Calculated properties

| Formula | Space group | System | Method | Remark | Result |
|---|---|---|---|---|---|
| ZrRuIn | Cmcm | (010) surface, 11.8 Å film | HSE06 hybrid DFT | - | WF 3.92 eV |
| TiCoGe(100) | #62 | 6.1 Å film | DFT-LDA | - | WF 3.24 eV |
| helvine (Be3Mn4Si3O12S) | - | - | r2SCAN meta-GGA | not the ground state | Poisson's ratio (Voigt–Reuss–Hill average) 0.334; polycrystalline longitudinal elastic wave velocity vl 7.606 km/s; S-wave velocity of the polycrystalline material 3.799 km/s; Debye temperature derived from elastic moduli 549.4 K |
| Hf2CSn | #160 | neutral vacancy on the hafnium sublattice (site 1 of 2), 28-atom cell, from the pure elements | SevenNet-0 (machine-learned potential) | - | defect formation enthalpy ΔHf 3.72 eV |
| In3GaAl4Sb3As5 | Pm | - | rSCAN | doubtful: it includes the strain energy of another functional's geometry | E_form -0.39 eV/atom |
| Ti5V7 | P-3m1 | - | DFT (PBEsol) | - | lowest q = 0 optical phonon frequency ν_opt (minus sign if imaginary) -39.68 cm-1 |
| ScGa2F9 | #164 | - | DD-r2SCANH | - | calculated energy band gap 12.03 eV |
| NiPdAuZn3 | #139 | - | r2SCAN meta-GGA | - | calculated energy band gap 0.00 eV |
| UNi4Zn | #216 | gallium-for-zinc substitution, 1 in 4 | LDA+SOC | - | N(E) within ~0.4 eV of EF 1.302 states/eV per atom |
| MnTe2 | #164 | - | PBEsol+DMFT | - | maximum dynamically screened moment of a d shell in the paramagnetic state 3.342 Bohr magnetons; largest instantaneous d-shell magnetic moment 3.533 Bohr magnetons |
| Mg2PdNi | P4/mmm | - | r2SCAN meta-GGA | - | N(E) within ~0.4 eV of EF 0.359 states/eV per atom |
| Ti2Ni3(001) | #63 | 6.4 Å film | r2SCAN+rVV10 | - | WF 4.33 eV |